First-principles data

Q: What does DFT-r2SCAN give for Co2Se3 in P21/m (+1% uniaxial strain along [001], other dimensions held)?
A: The density of states within about 0.2 eV of the Fermi energy is 0.346 states/eV per atom.